Computed values

Calculations on interstitial Cl in Al2SbAs (P-4m2) (an ordered alloy) with HSE yield a dNN(Cl–Al) at q = +1 of 2.26 angstrom and a dNN(Cl–Al) at q = -1 of 2.44 angstrom. With r²SCAN, we obtain for substitutional Cl on the P site in AlInP2 (P-4m2, tetragonal) a dNN(Cl–Al) at q = +2 of 2.55 angstrom, a Cl dopant offset from the lattice site at q = +2 of 0.08 angstrom, a dNN(Cl–Al) at q = 0 of 2.34 angstrom and a Cl dopant offset from the lattice site at q = 0 of 0.99 angstrom.